With r²SCANh, we obtain for LiCaFeN2 (lithium calcium iron nitride) (P3m1, #156) a calculated E_gap of 1.9 eV.